Compound & Space group & System & Method & Remark & Result \\
\hline
BaMgTi2O6 & Pmm2 & - & DFT-PBE & doubtful & electron effective mass 1.03 mₑ \\
ordered Hf₀.₅Zr₀.₅SiO₄ & I-4m2 & uniaxial [100] strain of +2.4% & DFT-PBE & - & static ε_r 13.4 \\
MoTeO4 & Cmmm & - & DFT-PBE & - & density of states N(E) averaged over approximately E_F ± 0.2 eV 0.265 states/eV per atom; spin polarization ratio near the Fermi energy 97.17 %; largest on-site spin moment 1.634 μB \\
W₂MoN₃ & P-6m2 & - & AM05 & - & volume 9.9 Å3/atom \\
ordered Sb₂S₁.₅Te₁.₅ & R3m & - & MACE-MPA-0+D3(BJ) (machine-learned potential) & - & VRH shear modulus G 18.90 GPa; VRH Young's modulus 48.30 GPa; elastic stiffness constant C11 73.41 GPa; elastic stiffness constant C12 24.13 GPa; elastic stiffness constant C13 25.76 GPa; elastic stiffness constant C33 40.94 GPa \\
tetragonal lead(II) titanate & - & - & hybrid DFT (HSE06) & - & calculated band gap E_g 2.74 eV \\
Ag3CuIn8 & C222 & - & DFT (r2SCAN) & doubtful & density of states N(E) averaged over approximately E_F ± 0.4 eV 0.298 states/eV per atom \\
AlBSb₂ & R3m & ε_biax = +2.25% in the (0001) plane & PET-MAD-S 1.6 (machine-learned potential) & - & volume 24.4 Å3/atom \\